First-principles data

According to PBE0, C on O's site next to S on O's site in monoclinic HfO2 (space group P21/c) (remark: the host may rearrange around C_O–S_O(+8); C_O–S_O(+8) may not be converged; the host may rearrange around C_O(+6); C_O(+6) may not be converged; a level of C_O–S_O may be missing) has a binding energy (positive if they attract) (C_O(+6) + S_O(+2) → C_O–S_O(+8)) of -1.05 eV.